First-principles data

Crystal, Symmetry, System, Functional, Remark, Result
NaCrF6, Fm-3m, "(001) surface, 8.1 Å thick", r²SCAN, -, electron affinity 7.6 eV
LaFeAl4, Pmma, -, AM05, doubtful: it includes the strain energy of another functional's geometry, formation energy -0.4 eV/atom
FePt4, I4/m, "(110) surface, 8.7 Å thick", HISS, "doubtful: the cells may be in different spin or electronic states, so their differences needn't come from the stated change", work function 5.3 eV
RhBi2, P2_1/c, -, r²SCAN, -, shortest distance between two atoms 2.691 Å
Mo3VS5Se3, Pm, "neutral Mo vacancy (site 1 of 3), 24-atom cell", DFT-LDA, -, density of states within about 0.4 eV of the Fermi level 0.462 states/eV per atom
MnB2, P6/mmm, "neutral Mn vacancy, 24-atom cell, Mn-rich", DFT-LDA, doubtful: it includes the strain energy of another functional's geometry, formation energy 1.7 eV
MgGa2SiN4, I-42m, "(100) surface, 4.5 Å film", PBEsol+D3(BJ), -, work function 5.5 eV
Mg2Cd4TeSe5, P1, -, PET-OMat-S (machine-learned potential), -, shear modulus (Hill average) 15.13 GPa; Young's modulus (Hill average) 40.60 GPa; highest zone-centre vibration of the computed cell 274.6 cm⁻¹; energy of mixing from MgCd2Te3 and MgCd2Se3 in the Cc structure 10.81 meV/atom; Poisson's ratio (Hill average) 0.342; longitudinal speed of sound in a polycrystal 3.654 km/s